trigonal Pt7Ir2 [No. 162]; SevenNet-0 (machine-learned potential); lowest optical phonon at the zone centre (negative if imaginary) 42.93 cm⁻¹
triclinic C2H6N10O2 [No. 2], pressurized to 6 GPa; rVV10; lowest optical phonon at the zone centre (negative if imaginary) 72.38 cm⁻¹
tetragonal BiYTe [No. 129]; PET-OMat-S (machine-learned potential); lowest optical phonon at the zone centre (negative if imaginary) 42.61 cm⁻¹
orthorhombic IrMo3Ta4 [No. 47]; HSE06 hybrid DFT; lowest optical phonon at the zone centre (negative if imaginary) 87.86 cm⁻¹
monoclinic C8H6Te2 [No. 14]; rVV10; lowest optical phonon at the zone centre (negative if imaginary) 29.65 cm⁻¹
orthorhombic CuAgIrCo [No. 25]; DFT (PBEsol); lowest optical phonon at the zone centre (negative if imaginary) 85.09 cm⁻¹
NbPt8 [I4/mmm]; MACE-MPA-0 (machine-learned potential); lowest optical phonon at the zone centre (negative if imaginary) 77.78 cm⁻¹
W5Mn3 [I4/mmm]; MACE-MPA-0 (machine-learned potential); lowest optical phonon at the zone centre (negative if imaginary) 92.67 cm⁻¹
Zr3In2Ga [P4/mmm]; DFT (PBEsol); lowest optical phonon at the zone centre (negative if imaginary) 77.46 cm⁻¹
trigonal Hf2TaPb3O9 [No. 164]; MACE-MPA-0 (machine-learned potential); lowest optical phonon at the zone centre (negative if imaginary) -55.97 cm⁻¹
orthorhombic AlPt4Fe3 [No. 47]; DFT-LDA; lowest optical phonon at the zone centre (negative if imaginary) 55.26 cm⁻¹
hexagonal GaMo3C2 [No. 194]; PET-OMAD-S (machine-learned potential); lowest optical phonon at the zone centre (negative if imaginary) 56.49 cm⁻¹
cubic AlCr4W [No. 216]; PET-OMat-S (machine-learned potential); lowest optical phonon at the zone centre (negative if imaginary) 171.4 cm⁻¹
YTiNbIr2 [I-4m2]; HSE06 hybrid DFT; lowest optical phonon at the zone centre (negative if imaginary) 106.0 cm⁻¹
monoclinic HgAu2SiS3Se [No. 8]; DFT (PBEsol); lowest optical phonon at the zone centre (negative if imaginary) 15.75 cm⁻¹
orthorhombic Co2WV3Ge3 [No. 38]; SevenNet-l3i5 (machine-learned potential) (remark: doubtful: it relaxed to a cell whose proportions differ from the given one's by over 8%); lowest optical phonon at the zone centre (negative if imaginary) 77.88 cm⁻¹
tetragonal AgGdOTe [No. 129]; HSE06 hybrid DFT; lowest optical phonon at the zone centre (negative if imaginary) 41.61 cm⁻¹
orthorhombic TiNb3N3 [No. 71]; SevenNet-l3i5 (machine-learned potential); lowest optical phonon at the zone centre (negative if imaginary) 100.4 cm⁻¹
tetragonal PtMoHf2 [No. 123]; optB88-vdW; lowest optical phonon at the zone centre (negative if imaginary) 76.13 cm⁻¹
monoclinic MoLi2Ag2O4 [No. 12]; CHGNet 0.3.0 (machine-learned potential) (remark: doubtful: it relaxed to a cell whose proportions differ from the given one's by over 8%); lowest optical phonon at the zone centre (negative if imaginary) -27.07 cm⁻¹
Mg2MnSe3 [Imm2]; PET-OMat-S (machine-learned potential); lowest optical phonon at the zone centre (negative if imaginary) 58.83 cm⁻¹
cubic antiperovskite SnBa3O, ε = +3% along [001], all other strain components zero; WC; lowest optical phonon at the zone centre (negative if imaginary) 41.47 cm⁻¹
hexagonal Ag2Nb [No. 191]; HSE06 hybrid DFT; lowest optical phonon at the zone centre (negative if imaginary) 56.95 cm⁻¹
cubic Nb7Ge [No. 200]; HSE06 hybrid DFT; lowest optical phonon at the zone centre (negative if imaginary) 120.0 cm⁻¹
Ta4Nb2C3 [P3m1]; DFT (PBEsol); lowest optical phonon at the zone centre (negative if imaginary) 59.90 cm⁻¹
orthorhombic LiSb3O4Br2 [No. 38]; DFT (PBEsol); lowest optical phonon at the zone centre (negative if imaginary) 67.01 cm⁻¹; mean electronic relative permittivity 6.515; long-wavelength refractive index (mean over directions) 2.553
monoclinic Ti2PdCo [No. 6]; EAM (force field) (remark: doubtful: it relaxed to a cell whose proportions differ from the given one's by over 8%); lowest optical phonon at the zone centre (negative if imaginary) 90.14 cm⁻¹
trigonal ordered Cd0.5Zn0.5Se [No. 156], ε_biax = -3.6% in the (0001) plane; PET-OMat-S+D3(BJ) (machine-learned potential); lowest optical phonon at the zone centre (negative if imaginary) 35.13 cm⁻¹
rhombohedral CuCo4 [No. 166]; MACE-MPA-0 (machine-learned potential); lowest optical phonon at the zone centre (negative if imaginary) 78.12 cm⁻¹
tetragonal NiRu2Mn2Co3 [No. 115]; PET-OMat-S (machine-learned potential); lowest optical phonon at the zone centre (negative if imaginary) 139.0 cm⁻¹
LuAlB2O6 [R-3]; MACE-MPA-0 (machine-learned potential); lowest optical phonon at the zone centre (negative if imaginary) 136.8 cm⁻¹
orthorhombic PtCoRhV [No. 47]; MACE-MPA-0 (machine-learned potential); lowest optical phonon at the zone centre (negative if imaginary) 123.3 cm⁻¹